Simulation summary

crystal	space group	system	lab value	method	remark	result
WMoSi4	C2/m	(110) surface, 5.9 Å film	-	PBEsol	-	mean distance to the nearest neighbour 2.523 Å; distance between the film's outermost nuclei 4.626 Å; shortest distance between two atoms 2.506 Å
theta-Al2O3 (001) surface	-	11.0 Å thick film	Al2O3 (phase not stated): mean surface energy 0.905 J/m² (polycrystal)	PBE	-	surface energy 1.41 J/m²
Al2In4Te3Se3	-	sheet	-	PBEsol	doubtful	electron affinity 3.89 eV
intermetallic Al2Cu	Cmcm	neutral copper vacancy (VCu), 36-atom cell, Al-rich growth conditions	-	r2SCAN	-	formation energy 0.64 eV
Ti2CoAl3	P4mm	-	-	PBE	doubtful: it includes the strain energy of another functional's geometry	formation energy -0.30 eV per atom
B2 RuTi	Pm-3m	-	-	PBEsol	-	density of states within about 0.2 eV of the Fermi level 0.271 states/eV per atom; mean Fermi velocity 6.340 10⁵ m/s
Ti2CN	Cmmm	tin dopant on a titanium site (SnTi) (site 1 of 4), 6.25% Sn substitution	-	r2SCAN	-	density of states within about 0.4 eV of the Fermi level 0.288 states/eV per atom
Heusler LiPd2Ge	Fm-3m	neutral Ge-on-Pd antisite, 32-atom cell, from the pure elements	-	LDA	doubtful: it includes the strain energy of another functional's geometry	formation energy 1.26 eV
ordered Mg0.5Hg0.5S (11-20) surface	R3m	4.1 Å thick film	-	PBEsol+D3(BJ)	-	electron affinity 3.51 eV
ordered GeSe0.5S0.5	-	atomically thin sheet	-	LDA	-	formation energy -0.19 eV per atom
spinel CdIn2O4	Fd-3m	neutral oxygen vacancy (VO), relative to the pure elements, supercell of 28 atoms	-	MACE-MPA-0 (machine-learned potential)	-	formation energy 4.18 eV
tetragonal LaOBiS2	-	atomically thin sheet, 2L	-	PBE+D3(BJ)	-	electron affinity 4.49 eV
Ga2SSe	P-6m2	-	-	MACE-MPA-0+D3(BJ) (machine-learned potential)	-	formation energy -0.66 eV per atom
AgGaO2	I-42d	-	-	MACE-MPA-0 (machine-learned potential)	-	lowest optical phonon at the zone centre (negative if imaginary) 32.83 cm⁻¹
InGaSTe (100) surface	Pmn2_1	8.2 Å thick film	-	PBEsol	-	computed band gap 0.47 eV
titanium tantalum silicide TiTaSi4	F222	neutral silicon vacancy (VSi) (14-fold site), 36 atoms per supercell	-	PBEsol	-	density of states within about 0.4 eV of the Fermi level 0.336 states/eV per atom